Calculated properties

Crystal	Space group	Method	Remark	Result
Na2BiSbO4	C2	GGA-PBE	doubtful	average electronic part of the relative permittivity 4.825; mean long-wavelength refractive index 2.197
ordered Sc0.125Ga0.125Al0.75N	F-43m	GGA-PBEsol	-	average electronic part of the relative permittivity 5.192
ordered MgGe0.5Si0.5N2	P21	GGA-PBEsol	-	average electronic part of the relative permittivity 4.727; mean long-wavelength refractive index 2.174
ordered In0.25Ga0.25Al0.5P0.75As0.25	Cm	r²SCAN	-	average electronic part of the relative permittivity 8.742; mean long-wavelength refractive index 2.957